Simulation summary

[DFT-r2SCAN] rhombohedral K2Sn2O3 (space group No. 155): calculated minimum vertical gap between the valence and conduction bands = 1.38 eV